Calculated properties

## Mo5Si3 thermal ALD with alternating MoF5 and SiH2I2 pulses, MoF5 first, on Si-terminated Mo5Si3(110), doses: 10 Pa for 2 s then 100 Pa for 10 s, with 5 s purges
a mean-field microkinetic model on r2SCAN+rVV10//rev-vdW-DF2 (worse than guessing on published processes) results
remark: this model missed its lab check; growth from the precursor alone may be false; some by-products' volatility is assumed; saturation is unsure, as dense layers rebuild the surface; self-limited growth, off the film's composition; the amount may depend on the film's assumed reach; growth that counts as self-limited may still rise with the dose
net areal density of Mo atoms added per cycle at 300 °C: 1.2 atoms/nm²
net areal density of Si atoms added per cycle at 300 °C: 2.4 atoms/nm²
net areal density of Mo atoms added per cycle at 400 °C: 1.2 atoms/nm²
net areal density of Si atoms added per cycle at 400 °C: 2.5 atoms/nm²

## thermal ALD of MoSi2 on Mo/Si-terminated tetragonal MoSi2(110) from Mo(N(CH3)2)4, then Si2H6, doses: 10 Pa for 2 s then 100 Pa for 10 s, with 5 s purges
a mean-field microkinetic model on optB88-vdW//rev-vdW-DF2 (worse than guessing on published processes) results
remark: this model missed its lab check; growth from the precursor alone may be false; the model has no sink for the precursor's carbon, so any that stays limits growth; saturation is unsure, as dense layers rebuild the surface; no growth of MoSi2, with solid C favoured; that may be false, as this functional puts deposition too far uphill; the precursor alone deposits more if its residues can form a compound; not yet steady
net areal density of Mo atoms added per cycle at 400 °C: 0.0059 atoms/nm²
net areal density of Si atoms added per cycle at 400 °C: 0.012 atoms/nm²

## thermal ALD of Mo onto the Mo(110) surface, MoCp2Cl2 pulse then B2H6 pulse, doses: 10 Pa for 2 s then 100 Pa for 10 s, with 5 s purges
a mean-field microkinetic model on RPBE//rev-vdW-DF2 (worse than guessing on published processes) results
remark: this model missed its lab check; the precursor already loosens a ligand as it lands; the model has no sink for the precursor's carbon, so any that stays limits growth; no growth of Mo, with solid MoB2 favoured; that may be false, as this functional puts deposition too far uphill
net areal density of Mo atoms added per cycle at 100 °C: 0.00 atoms/nm²

## Cp2MoH2/SiH3Cl thermal ALD of Mo3Si on Si-terminated Mo3Si(110), doses: 10 Pa for 2 s then 100 Pa for 10 s, with 5 s purges
a mean-field microkinetic model on RPBE//rev-vdW-DF2 (worse than guessing on published processes) results
remark: this model missed its lab check; growth from the precursor alone may be false; the model has no sink for the precursor's carbon, so any that stays limits growth; no growth of Mo3Si, with solid SiC favoured; that may be false, as this functional puts deposition too far uphill
net areal density of Mo atoms added per cycle at 200 °C: 0.00 atoms/nm²
net areal density of Si atoms added per cycle at 200 °C: 0.00 atoms/nm²
net areal density of Si atoms added per cycle at 400 °C: 0.0066 atoms/nm²